Task: estimate the r²SCAN result for Bi1 V1 Zn1 (#139) (remark: doubtful: the average over energy may be far from the value at the Fermi level itself, and can even change the other way).
Answer: DOS within ~0.2 eV of E_F 0.648 states/eV per atom